With r2SCAN, we obtain for Fe6Ga5 (C2/m) an imaginary part of the interband dielectric function averaged over 800–2500 nm of 36.6, a volume-normalized absorption cross-section of a small spherical particle in water, averaged over λ = 700–1350 nm of 5.1 μm² per μm³ and a volume-normalized absorption cross-section of a small spherical particle in water, averaged over λ = 400–700 nm of 15.6 μm² per μm³.
With r2SCAN+rVV10, we obtain for AlGa3La3 (C2/m) an imaginary part of the interband dielectric function averaged over 800–2500 nm of 33.7, a volume-normalized absorption cross-section of a small spherical particle in water, averaged over λ = 700–1350 nm of 4.9 μm² per μm³ and a volume-normalized absorption cross-section of a small spherical particle in water, averaged over λ = 400–700 nm of 14.4 μm² per μm³.
Calculations on Nb6SiC3 (P21/m) with r2SCAN yield an imaginary part of the interband dielectric function averaged over 800–2500 nm of 45.0, a volume-normalized absorption cross-section of a small spherical particle in water, averaged over λ = 700–1350 nm of 4.3 μm² per μm³ and a volume-normalized absorption cross-section of a small spherical particle in water, averaged over λ = 400–700 nm of 12.9 μm² per μm³.
Calculations on GaTa4Se8 (F-43m) with r2SCAN yield an imaginary part of the interband dielectric function averaged over 800–2500 nm of 3.78, a volume-normalized absorption cross-section of a small spherical particle in water, averaged over λ = 700–1350 nm of 2.8 μm² per μm³ and a volume-normalized absorption cross-section of a small spherical particle in water, averaged over λ = 400–700 nm of 8.3 μm² per μm³.
Calculations on TaTiN (P4/nmm) with r2SCAN yield an imaginary part of the interband dielectric function averaged over 800–2500 nm of 44.0, a volume-normalized absorption cross-section of a small spherical particle in water, averaged over λ = 700–1350 nm of 3.9 μm² per μm³ and a volume-normalized absorption cross-section of a small spherical particle in water, averaged over λ = 400–700 nm of 17.2 μm² per μm³.
Calculations on Zr3SiC (Cmcm) with r2SCAN yield an imaginary part of the interband dielectric function averaged over 800–2500 nm of 20.4, a volume-normalized absorption cross-section of a small spherical particle in water, averaged over λ = 700–1350 nm of 6.98 μm² per μm³ and a volume-normalized absorption cross-section of a small spherical particle in water, averaged over λ = 400–700 nm of 14.4 μm² per μm³.
With r2SCAN, we obtain for Zn3Hf3C (Fd-3m) an imaginary part of the interband dielectric function averaged over 800–2500 nm of 37.5, a volume-normalized absorption cross-section of a small spherical particle in water, averaged over λ = 700–1350 nm of 4.9 μm² per μm³ and a volume-normalized absorption cross-section of a small spherical particle in water, averaged over λ = 400–700 nm of 17.1 μm² per μm³.
Calculations on Pd8Fe3 (I4/mmm) with r2SCAN yield an imaginary part of the interband dielectric function averaged over 800–2500 nm of 32.9, a volume-normalized absorption cross-section of a small spherical particle in water, averaged over λ = 700–1350 nm of 3.9 μm² per μm³ and a volume-normalized absorption cross-section of a small spherical particle in water, averaged over λ = 400–700 nm of 14.7 μm² per μm³.
Calculations on Ir8YSr3 (R3m) with r2SCAN yield an imaginary part of the interband dielectric function averaged over 800–2500 nm of 52.8, a volume-normalized absorption cross-section of a small spherical particle in water, averaged over λ = 700–1350 nm of 2.4 μm² per μm³ and a volume-normalized absorption cross-section of a small spherical particle in water, averaged over λ = 400–700 nm of 13.1 μm² per μm³.
Calculations on CoTi5Sb2 (I4/mcm) with r2SCAN yield an imaginary part of the interband dielectric function averaged over 800–2500 nm of 36.2, a volume-normalized absorption cross-section of a small spherical particle in water, averaged over λ = 700–1350 nm of 5.2 μm² per μm³ and a volume-normalized absorption cross-section of a small spherical particle in water, averaged over λ = 400–700 nm of 13.8 μm² per μm³.
Calculations on SnRhLa3 (Pnma) with r2SCAN yield an imaginary part of the interband dielectric function averaged over 800–2500 nm of 29.8, a volume-normalized absorption cross-section of a small spherical particle in water, averaged over λ = 700–1350 nm of 4.8 μm² per μm³ and a volume-normalized absorption cross-section of a small spherical particle in water, averaged over λ = 400–700 nm of 15.7 μm² per μm³.
With r2SCAN, we obtain for Lu4SiSe3 (I4/mmm) an imaginary part of the interband dielectric function averaged over 800–2500 nm of 7.6, a volume-normalized absorption cross-section of a small spherical particle in water, averaged over λ = 700–1350 nm of 18.1 μm² per μm³ and a volume-normalized absorption cross-section of a small spherical particle in water, averaged over λ = 400–700 nm of 15.2 μm² per μm³.
With r2SCAN, we obtain for Al7Cr (Fm-3m) an imaginary part of the interband dielectric function averaged over 800–2500 nm of 68.4, a volume-normalized absorption cross-section of a small spherical particle in water, averaged over λ = 700–1350 nm of 2.56 μm² per μm³ and a volume-normalized absorption cross-section of a small spherical particle in water, averaged over λ = 400–700 nm of 7.9 μm² per μm³.
Calculations on cubic Laves phase Ni2Ca with r2SCAN yield an imaginary part of the interband dielectric function averaged over 800–2500 nm of 42.5, a volume-normalized absorption cross-section of a small spherical particle in water, averaged over λ = 700–1350 nm of 5.0 μm² per μm³ and a volume-normalized absorption cross-section of a small spherical particle in water, averaged over λ = 400–700 nm of 22.4 μm² per μm³.
Calculations on Ti2NbSn (Cmcm) with r2SCAN yield an imaginary part of the interband dielectric function averaged over 800–2500 nm of 38.1, a volume-normalized absorption cross-section of a small spherical particle in water, averaged over λ = 700–1350 nm of 4.9 μm² per μm³ and a volume-normalized absorption cross-section of a small spherical particle in water, averaged over λ = 400–700 nm of 12.7 μm² per μm³.
Calculations on HfNi2B2 (C2/c) with r2SCAN yield an imaginary part of the interband dielectric function averaged over 800–2500 nm of 40.4, a volume-normalized absorption cross-section of a small spherical particle in water, averaged over λ = 700–1350 nm of 4.7 μm² per μm³ and a volume-normalized absorption cross-section of a small spherical particle in water, averaged over λ = 400–700 nm of 17.9 μm² per μm³.